According to LDA, the (100) surface of Sc3CoC4 (space group Immm) (3.4 Å film) has a work function of 2.94 eV.
At the PBE+D3(BJ) level, Li3As (11-20) (space group P6/mmm) (4.5 Å thick film) shows a calculated smallest direct gap of 1.466 eV.
According to PET-OMat-S (machine-learned potential), Pb substituting for Ga in CuAu-I ordered InGaAs2 (space group P-4m2) (1 in 8) has a substitution energy of 1.09 eV.
According to r2SCAN, a tungsten dopant on a hafnium site in Ti2HfCN2 (space group P3m1) (1 out of 4) has a substitution energy of 2.87 eV.
At the HSE06 level, InSc2N3 (11-20) (space group P3m1) (6.9 Å thick film) shows a calculated band gap of 2.29 eV.
At the PBEsol level, ordered Mg0.75Zn0.25Se (space group R-3m) shows a lattice constant a of 3.823 Å, a lattice constant c of 37.45 Å, a density of 4.772 g/cm³, a mean distance to the nearest neighbour of 2.692 Å and a shortest distance between two atoms of 2.657 Å.
At the PBEsol level, an iron dopant on a platinum site in Cs2PtH6 (space group Fm-3m) (1 out of 4) shows a substitution energy of 3.44 eV.
According to r2SCAN, a sulfur dopant on a nitrogen site (site 3 of 5) in Nb3MoCrN5 (space group P3m1) (20% S substitution) has a density of states within about 0.4 eV of the Fermi level of 0.581 states/eV per atom.